First-principles data

the gas-phase dissociative electron attachment e⁻ + Ga(allyl)2 → Ga(allyl) + allyl⁻ | r2SCAN-D4//ωB97X-D3(BJ) (remark: not checked against measurements) | thermochemical threshold at 0 K: 0.18 eV
the gas-phase dissociative ionization e⁻ + HfF2(NMe2) → HfF(NMe2) + F⁺ + 2 e⁻ | ωB97M-V//ωB97X-D3(BJ) (remark: not checked against measurements) | thermochemical threshold at 0 K: 24.11 eV
gas-phase dissociative electron attachment e⁻ + Si(allyl)Cl3 → Si(allyl)Cl2 + Cl⁻ | ωB97M-V//ωB97X-D3(BJ) (remark: not checked against measurements) | thermochemical threshold at 0 K: 1.27 eV
gas-phase dissociative ionization e⁻ + Nb(NtBu) → Nb⁺ + NtBu + 2 e⁻ | ωB97M-V//ωB97X-D3(BJ) (remark: not checked against measurements; unsure, as CCSD(T) disagrees; an atom's spin-orbit lowering may be too small) | thermochemical threshold at 0 K: 11.63 eV
InF2 + I⁻ channel of DEA to gaseous InF2I | ωB97M-V//ωB97X-D3(BJ) (remark: not checked against measurements) | thermochemical threshold at 0 K: -0.40 eV
gas-phase dissociative ionization e⁻ + CH2C≡CH → C2H + CH2⁺ + 2 e⁻, parent molecule: propargyl radical | r2SCAN-D4//ωB97X-D3(BJ) (remark: not checked against measurements) | thermochemical threshold at 0 K: 16.87 eV
gas-phase dissociative electron attachment e⁻ + ZrCl2(OtBu) → ZrCl(OtBu)⁻ + Cl | r2SCAN-D4//ωB97X-D3(BJ) (remark: not checked against measurements) | thermochemical threshold at 0 K: 4.61 eV
gas-phase ion-pair formation e⁻ + Te(OH)(OiPr) → Te(OH)⁻ + OiPr⁺ (rearranged) + e⁻ | r2SCAN-D4//ωB97X-D3(BJ) (remark: not checked against measurements) | thermochemical threshold at 0 K: 6.25 eV
process e⁻ + SnCl(NH2)3 → SnCl(NH2)2⁻ + NH2 (DEA, gas phase) | B2GP-PLYP-D3(BJ)//ωB97X-D3(BJ) (remark: not checked against measurements) | thermochemical threshold at 0 K: 0.27 eV
gas-phase DI channel e⁻ + BiCl3 → 2e⁻ + BiCl2⁺ + Cl | B2GP-PLYP-D3(BJ)//ωB97X-D3(BJ) (remark: not checked against measurements) | thermochemical threshold at 0 K: 11.36 eV
gas-phase dissociative electron attachment e⁻ + Si(vinyl) → Si⁻ + C2H3 | r2SCAN-D4//ωB97X-D3(BJ) (remark: not checked against measurements) | thermochemical threshold at 0 K: 1.84 eV
gas-phase dissociative ionization e⁻ + In(NMe2)3 → In(NMe2)2 + NMe2⁺ + 2 e⁻ | r2SCAN-D4//ωB97X-D3(BJ) (remark: not checked against measurements; a ground state's spin is unsure; the ion is taken intact, though it has a lower isomer) | thermochemical threshold at 0 K: 10.50 eV